Computed values

| Compound | Space group | System | Theory | Remark | Result |
|---|---|---|---|---|---|
| lead zirconium fluoride PbZrF6 | - | (110)-oriented slab, ca. 9 Å thick, outermost fluorine exchanged for hydrogen | HSE03 | - | E_vac − E_VBM 6.62 eV |
| rhombohedral gold indium tin antimonide AuIn2Sn2Sb | R-3m | - | WC | doubtful: it includes the strain energy of another functional's geometry | formation energy -0.03 eV per atom |
| Sr4PbS5 | I4/m | - | PET-OMat-S (machine-learned potential) | - | minimum optical phonon frequency ω_min at the Γ point (imaginary modes negative) 13.76 cm^-1 |
| orthorhombic barium platinum arsenide BaPt3As | Cmcm | - | r2SCAN | - | volume 20.4 Å^3/atom |
| monoclinic indium manganese zirconium sulfide In2MnZr2S6(010) | C2/m | thickness t = 16.3 Å | HSE06 | not the ground state | total magnetic moment per atom 0.45 μB/atom |
| orthorhombic cobalt vanadium oxide CoVO4(110) | Cmcm | thickness t = 13.5 Å | HSE06 | doubtful | E_vac − E_VBM 6.19 eV |
| trigonal cesium platinum fluoride Cs2PtF6(11-20) | P-3m1 | thickness t = 9.3 Å | HSE06 | - | calculated band-gap energy 4.45 eV |
| rhombohedral In2Al3PAs4 | R3m | v(As)^0 (next to 4 In), 40-atom supercell | HSE06 | - | calculated energy gap between occupied and unoccupied states 0.000 eV |